We ran r2SCAN+D4 on (SCl3)(SO3Cl) (P3) and found that its heat of formation is -0.7 eV atom⁻¹.
When CdMn2Cl6 (P-31m) is calculated with r2SCAN+rVV10, the heat of formation is -1.6 eV atom⁻¹.
When ThFeGe (I41md) is calculated with DFT-r2SCAN, the heat of formation is -0.4 eV atom⁻¹.
When LuTiSi (P4/nmm) (no spin) is calculated with DFT-r2SCAN, the heat of formation is -0.7 eV atom⁻¹.
When SmCu2O4 (C2/c) is calculated with DFT-r2SCAN, the heat of formation is -1.9 eV atom⁻¹.
When K2NaLaSb2 (P-4m2) is calculated with DFT-r2SCAN, the heat of formation is -0.9 eV atom⁻¹.
We ran r2SCAN+D4 on P2H3Br3 (P-1) and found that its heat of formation is -0.2 eV atom⁻¹.
When ordered NaBr0.5Cl1.5 (R-3m) is calculated with DFT-r2SCAN, the heat of formation is -1.4 eV atom⁻¹.
We ran HSEsol on RbKPdI6 (F-43m) and found that its heat of formation is -0.8 eV atom⁻¹.
When CaAu2GaAs (I4mm) is calculated with DFT-r2SCAN, the heat of formation is -0.6 eV atom⁻¹.
We ran r2SCAN+rVV10 on WTeSe (P63mc) and found that its heat of formation is -0.3 eV atom⁻¹.
When NaAgBi2Te4 (P2/m) is calculated with r2SCAN+rVV10, the heat of formation is -0.4 eV atom⁻¹.